Calculated properties

With harmonic transition-state theory on RPBE//rev-vdW-DF2, we obtain for the surface reaction cyclo[CH2CH2CH2CH2CH2CH2CHCH]* -> cyclo[CH2CH2CH2CHCH2CH2CHCH]* + H* on the (001) face of η2-CuAl, Al/Cu-terminated, in the b < c < a setting a decadic logarithm of the forward rate coefficient in s⁻¹ at 200 °C of -7.7, a decadic logarithm of the forward rate coefficient in s⁻¹ at 300 °C of -3.9, a decadic logarithm of the forward rate coefficient in s⁻¹ at 400 °C of -1.2, a lg(k_rev/s⁻¹) at 300 °C, site-normalised, unit coverages of 3.1 and a log10 of the reactive sticking coefficient at 300 °C of -19.7.

Calculations on the CCHCH2CHCCHCO* fragmentation step giving CHCCHCH2CHC* + CO* on an Pt(111) slab with harmonic transition-state theory on r2SCAN+rVV10//rev-vdW-DF2 (remark: the same calculation in rev-vdW-DF2 missed its lab check on barriers) yield a decadic logarithm of the forward rate coefficient in s⁻¹ at 200 °C of 2.4, a decadic logarithm of the forward rate coefficient in s⁻¹ at 300 °C of 4.4, a decadic logarithm of the forward rate coefficient in s⁻¹ at 400 °C of 5.9 and a lg(k_rev/s⁻¹) at 300 °C, site-normalised, unit coverages of 0.2.

With harmonic transition-state theory on optB88-vdW//rev-vdW-DF2, we obtain for the reaction Co(Me-amd)2* → Co(CH3NC(CH3)NCH2)(Me-amd)* + H* on Co/Si-terminated CoSi(100) precovered with 10.2 H per nm² (1.56 nm² cell, Me-amd: N,N'-dimethylacetamidinate) (remark: the same calculation in rev-vdW-DF2 missed its lab check on clean surfaces' barriers; the barrier may be far too high, as the path may not begin at the reactant's lowest pose; may be too fast, as any rise to the separated fragments isn't counted) a decadic logarithm of the forward rate coefficient in s⁻¹ at 200 °C of -8.5, a decadic logarithm of the forward rate coefficient in s⁻¹ at 300 °C of -4.8 and a decadic logarithm of the forward rate coefficient in s⁻¹ at 400 °C of -2.2.

Calculations on Si2H6* → 2 SiH3* over Si-terminated tetragonal MoSi2(112) bearing 5.6 I atoms/nm² (surface cell area 1.24 nm²) with harmonic transition-state theory on optB88-vdW//rev-vdW-DF2 (remark: the same calculation in rev-vdW-DF2 missed its lab check on clean surfaces' barriers; the surface itself rearranges; the barrier may be far too high, as the path may not begin at the reactant's lowest pose; the layer rearranges into a higher form than its reference, and a lower one may exist; the search may have missed a lower arrangement of the layer) yield a decadic logarithm of the forward rate coefficient in s⁻¹ at 200 °C of -9.3, a decadic logarithm of the forward rate coefficient in s⁻¹ at 300 °C of -5.7, a decadic logarithm of the forward rate coefficient in s⁻¹ at 400 °C of -3.3 and a lg(k_rev/s⁻¹) at 300 °C, site-normalised, unit coverages of -0.4.

With harmonic transition-state theory on r2SCAN+rVV10//rev-vdW-DF2, we obtain for cyclo[CCHCH2CHCHCHCHCH]* → cyclo[CCCH2CHCHCHCHCH]* + H* on Rh(100) (remark: the same calculation in rev-vdW-DF2 missed its lab check on barriers) a decadic logarithm of the forward rate coefficient in s⁻¹ at 200 °C of 9.3, a decadic logarithm of the forward rate coefficient in s⁻¹ at 300 °C of 10.0, a decadic logarithm of the forward rate coefficient in s⁻¹ at 400 °C of 10.4 and a lg(k_rev/s⁻¹) at 300 °C, site-normalised, unit coverages of 6.9.

With harmonic transition-state theory on rev-vdW-DF2, we obtain for the reaction W(CO)4* → W(CO)3* + CO* on W(110) (remark: this method missed its lab check on barriers; a ligand is bound by another atom than usual) a decadic logarithm of the forward rate coefficient in s⁻¹ at 200 °C of 3.8, a decadic logarithm of the forward rate coefficient in s⁻¹ at 300 °C of 5.6 and a decadic logarithm of the forward rate coefficient in s⁻¹ at 400 °C of 6.9.

Calculations on the reaction Ni(iPr-dad)2* → Ni(iPr-dad)* + iPr-dad* on Ni/Si-terminated NiSi(111) precovered with 2.6 Si per nm² (1.54 nm² cell, iPr-dad: 1,4-diisopropyl-1,4-diazabutadiene) with harmonic transition-state theory on RPBE//rev-vdW-DF2 (remark: the saddle has no imaginary mode on a rigid slab; the surface itself rearranges; DFT didn't follow the whole path; may be too fast, as any rise to the separated fragments isn't counted; the reactant is unbound in this method, so this means little) yield a decadic logarithm of the forward rate coefficient in s⁻¹ at 200 °C of 5.1, a decadic logarithm of the forward rate coefficient in s⁻¹ at 300 °C of 6.4 and a decadic logarithm of the forward rate coefficient in s⁻¹ at 400 °C of 7.3.

Calculations on Ni(CO)4* ⟶ Ni(CO)3* + CO* on Al/Ni-terminated NiAl(110) with an H areal density of 10.7 atoms per nm² (surface cell area 0.94 nm²) with harmonic transition-state theory on optB88-vdW//rev-vdW-DF2 (remark: the same calculation in rev-vdW-DF2 missed its lab check on clean surfaces' barriers; the layer rearranges into a higher form than its reference, and a lower one may exist; the saddle has no imaginary mode on a rigid slab; may be too fast, as any rise to the separated fragments isn't counted) yield a decadic logarithm of the forward rate coefficient in s⁻¹ at 200 °C of 6.4, a decadic logarithm of the forward rate coefficient in s⁻¹ at 300 °C of 7.4 and a decadic logarithm of the forward rate coefficient in s⁻¹ at 400 °C of 8.1.

With harmonic transition-state theory on RPBE//rev-vdW-DF2, we obtain for the reaction Zr(CH3)(Cp)* → Zr(CH3)* + (Cp)* on Al-terminated D023-ZrAl3(110) a decadic logarithm of the forward rate coefficient in s⁻¹ at 200 °C of -9.7, a decadic logarithm of the forward rate coefficient in s⁻¹ at 300 °C of -5.5, a decadic logarithm of the forward rate coefficient in s⁻¹ at 400 °C of -2.5 and a lg(k_rev/s⁻¹) at 300 °C, site-normalised, unit coverages of 2.8.

With harmonic transition-state theory on RPBE//rev-vdW-DF2, we obtain for the HI* + O* → OH* + I* step on the Si-terminated (110) facet of Mo5Si3 a log10 k_fwd (s⁻¹ per site, unit coverages) at 200 °C of 9.8, a log10 k_fwd (s⁻¹ per site, unit coverages) at 300 °C of 10.3, a log10 k_fwd (s⁻¹ per site, unit coverages) at 400 °C of 10.7 and a lg(k_rev/s⁻¹) at 300 °C, site-normalised, unit coverages of -0.8.

Calculations on the reaction RuCp2* + H* → Ru(Cp)* + CpH* on Ru(10-15) precovered with 11.8 H per nm² (surface cell area 1.69 nm²) with harmonic transition-state theory on rev-vdW-DF2 (remark: this method missed its lab check on clean surfaces' barriers; an adsorbate's ring lies on the surface, and has nearly left its metal; the barrier may be far too high, as the path may not begin at the reactant's lowest pose; the barrier may be too low, as DFT didn't follow the whole path; DFT didn't follow the whole path; may be too fast, as any rise to the separated fragments isn't counted) yield a log10 k_fwd (s⁻¹ per site, unit coverages) at 200 °C of -3.7, a log10 k_fwd (s⁻¹ per site, unit coverages) at 300 °C of -0.6 and a log10 k_fwd (s⁻¹ per site, unit coverages) at 400 °C of 1.6.

Calculations on the reaction Ru(acac)2* → Ru(acac)* + acac* on Al-terminated RuAl(100) precovered with 7.4 Al per nm² (1.61 nm² cell, acac: acetylacetonate) with harmonic transition-state theory on optB88-vdW//rev-vdW-DF2 (remark: the same calculation in rev-vdW-DF2 missed its lab check on clean surfaces' barriers) yield a decadic logarithm of the forward rate coefficient in s⁻¹ at 200 °C of 9.9, a decadic logarithm of the forward rate coefficient in s⁻¹ at 300 °C of 10.6 and a decadic logarithm of the forward rate coefficient in s⁻¹ at 400 °C of 11.1.